Computed values

KRb3Cs4Br8 in No. 166 by HSE06 -> computed band gap E_g 5.53 eV
NiGaCrO4 in P4122 by r2SCAN+U -> normalized volume derivative of the magnetic moment, (V/M)(dM/dV) 0.13, B 215 GPa
ScSn2 in Cmcm by r²SCAN (remark: metallic, and in good metals electrons carry most of the heat) -> B/G 1.68, P-wave velocity V_P 4.31 km s⁻¹, transverse sound velocity 2.49 km s⁻¹, Debye-averaged speed of sound 2.76 km s⁻¹, characteristic Debye temperature Θ 286 K, κ_min 0.63 W/(m K)
BaWO4 (barium tungsten oxide) in No. 11 by r2SCAN shifted to the HSE06 gap -> direct absorption onset at α = 1 μm⁻¹ 4.23 eV, computed onset energy in excess of the band gap E_g 0.33 eV, direct absorption onset at α = 10 μm⁻¹ 4.90 eV, direct absorption coefficient at 589 nm 0.00 per μm, ideal solar cell efficiency for a 0.5 μm thick absorber with direct absorption only 0.0 %
La2GeRuO8 in No. 5 by r²SCAN -> slope of E_g versus pressure -2.0 meV/GPa, computed change in band gap per unit volumetric strain 0.26 eV, computed change in the smallest direct energy gap per unit volumetric strain 0.27 eV, normalized volume derivative of the magnetic moment, (V/M)(dM/dV) 0.13, B 133 GPa
VAgP2Se6 in No. 1 by HSE06 -> computed band gap E_g 1.53 eV
Ca2GdRuO6 in Pc by r²SCAN -> energy above hull (E_hull) 0.0 meV atom⁻¹, cohesive energy 5.85 eV/atom, mass density 5.65 g/cm³
Al2PtBr8 in No. 12 by r2SCAN+rVV10 -> energy above hull (E_hull) 33 meV atom⁻¹, cohesive energy 3.27 eV/atom, mass density 4.28 g/cm³, heat of formation with spin-orbit effects included -0.942 eV/atom
FeO(O2)(SO4) in P-1 by r2SCAN+rVV10 -> stiffness matrix element C11 65.7 GPa, stiffness matrix element C12 5.5 GPa, stiffness matrix element C13 6.2 GPa, stiffness matrix element C22 91.9 GPa, stiffness matrix element C23 5.3 GPa, stiffness matrix element C33 19.6 GPa
ScLiRbBr5 in No. 15 by r2SCAN+rVV10 -> mean Bader basin volume V_Bader of Rb 29.1 Å³, mean Bader basin volume V_Bader of Li 3.9 Å³, mean Bader basin volume V_Bader of Sc 10.4 Å³, mean Bader basin volume V_Bader of Br 41.2 Å³
ThHg2Rb2I6 in No. 12 by r2SCAN+rVV10 -> EFG tensor eigenvalue V_zz for Rb 1.81 ×10²¹ V/m², asymmetry parameter of the electric field gradient at Rb 0.26, Rb quadrupolar coupling constant C_Q (absolute value) 5.84 MHz, highest nuclear quadrupole resonance frequency of rubidium 2.95 MHz, EFG tensor eigenvalue V_zz for Th 2.92 ×10²¹ V/m², asymmetry parameter of the electric field gradient at Th 0.38
FeZnCa2Si4O12 in No. 5 by r2SCAN+U shifted to the HSE06 gap -> long-wavelength refractive index 1.73, high-frequency dielectric constant ε_∞ 3.01, n(589 nm) 1.75, long-wavelength Δn 0.032, birefringence value (Δn) at λ = 589 nm 0.033, Abbe number V_d 58
CdCoAsO5H in No. 62 by r2SCAN+U -> stiffness matrix element C11 161 GPa, stiffness matrix element C12 52.9 GPa, stiffness matrix element C13 75.7 GPa, stiffness matrix element C22 122 GPa, stiffness matrix element C23 76.6 GPa, stiffness matrix element C33 235 GPa
Hf5In2Al in I4/mmm by r²SCAN -> enthalpy of formation -0.27 eV/atom
IrRh9Ni2 in No. 123 by r²SCAN -> magnetic moment per atom 0.00 μB per atom
PdNb2Ti5 in No. 139 by r²SCAN -> magnetic moment per atom 0.00 μB per atom
Al9Mn2Ca in No. 191 by r²SCAN -> enthalpy of formation -0.16 eV/atom
AuTi2C in No. 166 by r²SCAN -> lightness in the CIE L*a*b* color space 72, a* value -8, CIELAB b* 1, C*_ab 8
Sc2TeS in P63/mmc by r²SCAN -> G 51.2 GPa, E 128 GPa, Poisson's ratio 0.25, mass density 4.93 g/cm³, B 86.5 GPa, universal anisotropy index A^U 0.45
Ag5NaF6 in No. 12 by r²SCAN -> volume 14.1 Å³/atom
RuRaCl6 in No. 15 by r2SCAN+rVV10 -> spacing between the uppermost valence band and the next one of like spin 0.02 eV
GaCoTi in No. 189 by r²SCAN -> magnetization 0.032 T, degree of spin polarisation at the Fermi energy 12 %
GaSr2 in No. 12 by r²SCAN -> electron occupation of the 4s subshell per gallium atom 1.6, barycentre of the filled part of the Ga 4s band referenced to the Fermi energy -5.75 eV, electron occupation of the 4p subshell per gallium atom 3.2, barycentre of the filled part of the Ga 4p band referenced to the Fermi energy -1.17 eV
Ga9Ir2Ca in No. 191 by r²SCAN -> resistivity–mean free path product along the worst axis 38.8 ×10⁻¹⁶ Ω m²